DFT results

- Al3PSb2 [Imm2, No. 44], (1 0 0) surface plane, 4.2 Å thick: DFT (PBEsol) average nearest-neighbor distance 2.418 Å, geometric slab thickness excluding atomic radii 2.910 Å, shortest interatomic distance d_min 2.299 Å
- Al6P2NAs3 [P31m, No. 157]: DFT (PBE) hole effective mass (harmonic mean over directions) 0.317 m_e, modulus of rigidity (Hill average) 46.38 GPa, modulus of elasticity (Hill average) 117.4 GPa, frequency of the highest optical mode at Γ in the computed cell 574.1 cm^-1, excess enthalpy over a mechanical mixture of P3m1 Al2PAs and P3m1 Al2NAs -35.77 meV per atom, νH 0.266
- GeSc2SeTe3 [Imm2], (010) surface, 8.8 Å film: HSE03 IP 4.85 eV
- HfSnS4 [Imma, No. 74], P(S) (next to 1 Hf and 2 Sn), site fraction 1/16: DFT-LDA net magnetic moment of the simulation cell (spin only) 1 Bohr magnetons, maximum atom-resolved spin moment 0.240 Bohr magnetons